MACE-MPA-0 (machine-learned potential) gives Zr3TiSb4 in P-3m1 an isotropic shear modulus μ (Hill approximation) of 50.25 GPa, a Young's modulus (Voigt–Reuss–Hill average) of 127.9 GPa, a max. Γ phonon freq. (computed cell) of 215.0 cm^-1, an energy difference ΔE with respect to the P3m1 ordered configuration of 4.083 meV per atom, a Poisson's ratio (Hill) of 0.272 and a polycrystalline longitudinal sound velocity of 4.779 km/s. MACE-MPA-0 (machine-learned potential) gives Cu₄MnSi₂S₇ in C2, no. 5 an isotropic shear modulus μ (Hill approximation) of 30.23 GPa, a Young's modulus (Voigt–Reuss–Hill average) of 80.48 GPa, a Poisson's ratio (Hill) of 0.331, a polycrystalline longitudinal sound velocity of 5.588 km/s, a speed of sound (shear waves, polycrystal) of 2.808 km/s and an elastic Debye temperature θD of 356.1 K. PBEsol predicts that rubidium palladium hydride (Rb₂PdH₆) in Fm3̄m, no. 225 has an isotropic shear modulus μ (Hill approximation) of 7.32 GPa, a Young's modulus (Voigt–Reuss–Hill average) of 18.89 GPa, a second-order elastic constant C11 of 24.67 GPa, a second-order elastic constant C12 of 10.20 GPa and a second-order elastic constant C44 of 7.38 GPa. MACE-MPA-0 (machine-learned potential) predicts that intermetallic CrCo₂ in Pnma, no. 62 (on the lattice of CrRh2) has an isotropic shear modulus μ (Hill approximation) of 47.44 GPa, a Young's modulus (Voigt–Reuss–Hill average) of 102.4 GPa, a Poisson's ratio (Hill) of 0.080, a polycrystalline longitudinal sound velocity of 3.845 km/s, a speed of sound (shear waves, polycrystal) of 2.598 km/s and an elastic Debye temperature θD of 355.6 K.